DFT results

At the r2SCAN level, the (001) surface of orthorhombic Sr3SiO (space group Pnma, no. 62) (10.6 Å thin film) shows an electron affinity of 1.6 eV.
According to HSE06, the (010) surface of monoclinic HgCsBrI2 (space group P2_1/m, no. 11) (10.1 Å thin film) has an electron affinity of 3.4 eV.
According to HSE03, the (110) surface of monoclinic NiY2F8 (space group C2/m, no. 12) (11.0 Å thin film) has an electron affinity of 1.7 eV.
At the mBEEF level, the (001) surface of MgB2C2 (space group Pnnm) (5.5 Å film) shows an electron affinity of 3.7 eV.
At the MVS level, the (100) surface of monoclinic Pb7Se6Te (space group C2/m, no. 12) (13.6 Å thin film) shows an electron affinity of 3.3 eV.
At the MS1 level, the (11-20) surface of CsCdBiBr6 (space group P312) (14.5 Å film) shows an electron affinity of 3.5 eV.
According to rev-vdW-DF2, a free-standing 2D crystal of monoclinic SnTiS3Se (space group Pm, no. 6) (2 layers thick) (remark: doubtful) has an electron affinity of 6.0 eV.
At the HLE16 level, the (010) surface of orthorhombic CuBSe2 (space group Pna2_1, no. 33) (11.0 Å thin film) shows an electron affinity of 4.4 eV.
At the HSE06 level, the (010) surface of monoclinic YO2 (space group C2/m, no. 12) (5.6 Å thin film) shows an electron affinity of 1.2 eV.
According to PBEsol+D3(BJ), the (010) surface of monoclinic Zn3BeSeTe3 (space group Cm, no. 8) (8.3 Å thin film) has an electron affinity of 3.4 eV.
According to N12, the (110) surface of orthorhombic caesium iodate (space group Pmn2_1, no. 31) (15.0 Å thin film) has an electron affinity of 2.1 eV.
At the HSEsol level, the (11-20) surface of trigonal FeNaCs2H6 (space group P-3m1, no. 164) (9.2 Å thin film) (remark: doubtful: this k-mesh is coarse for a metal) shows an electron affinity of 1.6 eV.
At the PBEsol level, the (110) surface of tetragonal ordered HgSe0.5Te0.5 (space group I-42d, no. 122) (4.5 Å thin film) shows an electron affinity of 3.9 eV.
According to r2SCAN, the (001) surface of monoclinic RhCa2F8 (space group C2/m, no. 12) (4.2 Å thin film) has an electron affinity of 7.8 eV.
According to r2SCAN+rVV10, the (010) surface of monoclinic InAgMg2Se4 (space group Cm, no. 8) (6.4 Å thin film) has an electron affinity of 4.2 eV.
According to vdW-DF3-opt1, a film with its surfaces parallel to the (010) planes of CuGeSiP3 (film thickness ~8 Å, plane indexed on the ordered lattice, As replacing the outermost P atoms) has an electron affinity of 5.1 eV.
According to PBEsol, the (010) surface of orthorhombic ordered In0.2Ga0.8P0.2As0.8 (space group Imm2, no. 44) (8.1 Å thin film) has an electron affinity of 4.1 eV.
At the HSE06 level, the (100) surface of tetragonal NaBTiO4 (space group I-4, no. 82) (12.3 Å thin film) shows an electron affinity of 3.6 eV.
According to PBEsol, the (110) surface of tetragonal PtLaAs (space group I4_1md, no. 109) (7.4 Å thin film) has an electron affinity of 3.6 eV.
According to HSE12, the (11-20) surface of hexagonal ordered SrZnGe0.5Sn0.5 (space group P-6m2, no. 187) (8.9 Å thin film) (remark: doubtful: this k-mesh is coarse for a metal) has an electron affinity of 2.9 eV.
At the PBEsol level, the (010) surface of Rb2CaSn2Se4 (space group C2/m) (8.3 Å film) shows an electron affinity of 3.1 eV.
According to r2SCAN, a (110) film of LiCl (about 12 Å thick, with Na for the outermost Li) has an electron affinity of 1.4 eV.
According to GAM, the (100) surface of tetragonal ordered Mg0.4Zn0.6S (space group I-4m2, no. 119) (5.8 Å thin film) has an electron affinity of 3.4 eV.
According to HISS, the (11-20) surface of rhombohedral Ti3MgO6 (space group R-3, no. 148) (7.7 Å thin film) has an electron affinity of 3.8 eV.
At the TASK level, the (010) surface of orthorhombic silver indium ditelluride (space group Pna2_1, no. 33) (13.6 Å thin film) shows an electron affinity of 3.6 eV.
According to HSEsol, the (010) surface of orthorhombic Cd2BeSeTe2 (space group Imm2, no. 44) (6.4 Å thin film) has an electron affinity of 3.8 eV.
At the PBEsol level, the (11-20) surface of RbAlPH (space group P63mc) (9.9 Å film) shows an electron affinity of 2.0 eV.
According to HSE06, the (11-20) surface of rhombohedral ordered Mg0.4Cd0.6S0.8Te0.2 (space group R3m, no. 160) (6.3 Å thin film) has an electron affinity of 3.5 eV.
At the LDA level, the (010) surface of monoclinic ordered In0.25Al0.75As0.75Sb0.25 (space group Cm, no. 8) (8.3 Å thin film) shows an electron affinity of 4.2 eV.
At the r2SCAN level, the (100) surface of tetragonal Ag4NaCl5 (space group I4/mmm, no. 139) (7.7 Å thin film) shows an electron affinity of 3.9 eV.
At the HSE06 level, the (010) surface of β-silver gallate (14.2 Å thin film) shows an electron affinity of 5.0 eV.
According to HSE06, the (0001) surface of hexagonal cadmium monoxide (space group P6_3/mmc, no. 194) (4.7 Å thin film) has an electron affinity of 4.1 eV.